Simulation summary

Calculations on the first intermediate in the aqueous cleavage of the Zr-O bond of Zr(OH)3-OZr(OH)3 (a cluster model of ZrO2) by HO2⁻ (keeping its O-O bond) (3 further explicit waters, etchant at 1 mol/L, a path on which the metal first binds the new group; at this point: with the bond whole and a new group other than water on the metal) with B3LYP-D4/C-PCM yield a Zr-O distance (bond to the leaving group) of 2.062 Å.
With ωB97X-D3(BJ), we obtain for gaseous Zr(OEt)⁺ (triplet, cation of: ethoxozirconium) a Zr-O distance of 1.813 Å.
With B3LYP-D4/C-PCM, we obtain for the second intermediate in the aqueous cleavage of the Zr-O bond of Zr(OH)3-OZr(OH)3 (a cluster model of ZrO2) by H3PO4 (3 further explicit waters, etchant at 1 mol/L, a path on which the metal first binds the new group; at this point: with the bond whole and a new group other than water on the metal) a Zr-O distance (bond to the leaving group) of 1.962 Å.
With B3LYP-D4/C-PCM, we obtain for the fourth transition state in the aqueous cleavage of the Zr-O bond of Zr(OH)3-OZr(OH)3 (a cluster model of ZrO2) by HF2⁻ (3 further explicit waters, etchant at 1 mol/L, a path on which the metal first binds the new group; at this point: 2 H transfers) a Zr-O distance (bond to the leaving group) of 2.372 Å and a magnitude of the imaginary frequency of 642 cm-1.
Calculations on gaseous Zr(OH)3⁺ (singlet, cation of: trihydroxozirconium) with ωB97X-D3(BJ) yield a Zr-O distance (center to ligand) of 1.873 Å and a O-Zr-O angle of 114 degrees.
Calculations on the second intermediate in the aqueous cleavage of the Zr-O bond of Zr(OH)3-OZr(OH)3 (a cluster model of ZrO2) by two HF (3 further explicit waters, etchant at 1 mol/L, its parts already together, a path on which the metal first binds the new group; at this point: with the bond whole and a new group other than water on the metal) with B3LYP-D4/C-PCM yield a Zr-O distance (bond to the leaving group) of 2.169 Å.
Calculations on the second transition state of Zr-O bond breaking during aqueous etching of ZrO2 with HCl (modeled by the ZrF3-OZr(OH)3 cluster) (3 further explicit waters, etchant at 1 mol/L, its parts already together, a path on which the metal first binds the new group; at this point: Zr-O breaks) with B3LYP-D4/C-PCM yield a Zr-O distance (bond to the leaving group) of 3.219 Å and a magnitude of the imaginary frequency of 74 cm-1.
With B3LYP-D4/C-PCM, we obtain for the first intermediate in the aqueous cleavage of the Zr-O bond of Zr(OH)3-OZr(OH)3 (a cluster model of ZrO2) by two HF (3 further explicit waters, etchant at 1 mol/L, its parts already together, a path on which the metal first binds the new group; at this point: with the bond whole and a new group other than water on the metal) a Zr-O distance (bond to the leaving group) of 2.194 Å, a Zr-F distance (new bond) of 2.029 Å and an angle between the new bond and the bond to the leaving group of 83 degrees.